formula  symmetry  case  functional  total spin population on the Co atoms [electrons]  total spin population on the O atoms [electrons]  total spin population on the Ti atoms [electrons]
anatase TiO2  I41/amd  Co on Ti's site, charge -1, spin 2, about Cs symmetry  DD-PBE0 on HSE06 geometries  3.13  0.78  0.10